La₂Pd₄AuGe₃ (P4̄m2, no. 115)
functional: r2SCAN meta-GGA
electrons per atom (filled shells, Au 5d): 9.6
band centre from the Fermi level (filled shells, Au 5d): -4.70 eV
electrons per atom (filled shells, Ge 4s): 1.4
band centre from the Fermi level (filled shells, Ge 4s): -8.84 eV
electrons per atom (filled shells, Ge 4p): 2.9
band centre from the Fermi level (filled shells, Ge 4p): -3.05 eV

RbSb (P2₁/c, no. 14)
functional: r²SCAN+rVV10
electrons per atom (filled shells, Rb 4p): 6.0
band centre from the valence band top (filled shells, Rb 4p): -12.09 eV
electrons per atom (filled shells, Sb 5s): 1.7
band centre from the valence band top (filled shells, Sb 5s): -8.62 eV
electrons per atom (filled shells, Sb 5p): 3.9
band centre from the valence band top (filled shells, Sb 5p): -1.77 eV